{"compound": "InAlAsSb", "space_group": "R3m", "method": "PBEsol", "volume [Å³/atom]": 29}
{"compound": "Y₂Si₃N₄O₃ melilite", "method": "PBEsol", "volume [Å³/atom]": 12}